Crystal & Symmetry & System & lab value & Method & Remark & Ionization potential (IP) [eV] \\
\hline
chalcopyrite BeP$_{2}$Sn (110) & - & slab thickness = 9.5 Å & - & DFT-PBEsol & - & 5.24 \\
ordered GaTe$_{0.5}$Se$_{0.5}$ & P$\bar{3}$m1, trigonal & atomically thin sheet, 3 monolayers & - & DFT (LDA) & doubtful & 5.03 \\
LiCaN & Pnma & (010) surface, 5.4 Å film & - & DFT-PBEsol & - & 3.30 \\
beta-MgCl2 & P-3m1 & sheet, 3 layers & - & PBE0 & - & 9.41 \\
ordered LiCl$_{0.5}$Br$_{0.5}$ (110) & P4/mmm, tetragonal & slab thickness = 10.7 Å & - & TPSS & - & 6.97 \\
zinc diphosphide (ZnP$_{2}$) & - & (001)-oriented film, approx. thickness 14 Å, As instead of the outermost P & - & DFT-PBEsol & - & 4.78 \\
ordered In$_{0.5}$Ga$_{0.5}$P (11$\bar{2}$0) & P3m1, trigonal & slab thickness = 6.1 Å & - & revPBE & - & 5.46 \\
ordered Cd$_{0.5}$Hg$_{0.5}$S (100) & Pmn2$_{1}$, orthorhombic & slab thickness = 8.5 Å & - & HSE06@PBE & - & 6.54 \\
TlBS3 & P21/c & (010) surface, 17.6 Å film & - & r2SCAN+rVV10 & - & 4.94 \\
AuLaO$_{2}$ (11$\bar{2}$0) & R$\bar{3}$m, rhombohedral & slab thickness = 5.8 Å & - & PBEsol+D3 & - & 3.63 \\
ordered GeTe$_{0.75}$Se$_{0.25}$ & - & atomically thin sheet & - & DFT-HSE06 & - & 4.51 \\
Pb$_{3}$S$_{2}$Se (110) & I4/mmm, tetragonal & slab thickness = 6.0 Å & - & DFT (LDA) & - & 4.64 \\
AsB$_{3}$N$_{2}$ (100) & Imm2, orthorhombic & slab thickness = 4.3 Å & - & DFT (LDA) & - & 5.90 \\
ordered AlSe$_{0.5}$S$_{0.5}$ & R3m, rhombohedral & atomically thin sheet, 3 monolayers & - & optB88-vdW & doubtful & 5.77 \\
HfO$_{6}$Sr$_{2}$Ti (100) & I4/m, tetragonal & slab thickness = 5.7 Å & - & DFT-PBE & - & 5.33 \\
zinc oxide (ZnO) & - & (110)-oriented film, approx. thickness 10 Å, Mg instead of the outermost Zn & - & DFT-PBE & - & 5.20 \\
LiH & Fm-3m & (110) surface, 14.1 Å film & - & PBE+D3 & - & 4.33 \\
cinnabar mercury telluride (10$\bar{1}$0) & - & slab thickness = 15.1 Å & HgTe (F-43m): ionisation energy 5.5 eV (photoelectric threshold) & PBE+D3(BJ) & - & 5.12 \\
ordered Mg$_{0.25}$Zn$_{0.75}$O (11$\bar{2}$0) & R3m, rhombohedral & slab thickness = 4.8 Å & - & DFT-r2SCAN & - & 5.77 \\
AlBN2 & - & (11-20) film, about 8 Å thick ({110} on the underlying cubic axes) & - & PBEsol0 & - & 6.21 \\
AlGaO3 & R3c & (11-20) surface, 7.3 Å film & - & DFT-PBEsol & - & 7.08 \\
BrGeI & - & atomically thin sheet & - & DFT-HSE06 & - & 6.36 \\
AlN & F-43m & (110) surface, 4.7 Å film & AlN (P63mc): ionisation energy 9.5 eV (air-exposed epitaxial film, unchanged after sputter and anneal, synchrotron ARUPS) & DFT-HSE06 & - & 5.99 \\
2H-gallium antimonide (11$\bar{2}$0) & - & slab thickness = 10.8 Å & GaSb (F-43m): ionisation energy 4.76 eV & DFT-PBEsol & - & 4.71 \\
CdCl$_{6}$Ti & - & Ti-site Nb in a sheet, site fraction 1/4 & - & DFT-HSE06 & - & 6.36 \\
ordered PbSe$_{0.5}$Te$_{0.5}$ (11$\bar{2}$0) & R$\bar{3}$m, rhombohedral & slab thickness = 4.5 Å & - & DFT-PBE & - & 4.82 \\
Ge2CO2 & I-4m2 & sheet, 2 layers & - & SCAN & - & 7.78 \\
rock-salt AgCl & Fm-3m & (110) surface, 21.2 Å film & AgCl (Fm-3m): ionisation energy 6 eV (photoemission threshold) & DFT-PBE & - & 5.41 \\
CdMgS$_{4}$Zn$_{2}$ (010) & Cm, monoclinic & slab thickness = 9.8 Å & - & DFT (LDA) & - & 6.41 \\
antimony telluride (Sb$_{2}$Te$_{3}$) & R$\bar{3}$m, rhombohedral & atomically thin sheet, 3 monolayers & - & PBE+D3(BJ) & - & 4.57 \\
palladium thiophosphate (Pd$_{3}$P$_{2}$S$_{8}$) & P$\bar{3}$m1, trigonal & atomically thin sheet, 2 monolayers & - & DFT (LDA) & - & 6.28 \\
sodium chloride (NaCl) & - & (110) surface plane, slab thickness = 10.1 Å & NaCl (Fm-3m): ionisation energy 9 eV & PBE+rVV10L & - & 6.23 \\